Computed values

Pb₂Pd (space group I4/mcm), +1% biaxial strain in the (001) plane, other dimensions held / LDA / density of states within about 0.2 eV of the Fermi level 0.511 states/eV per atom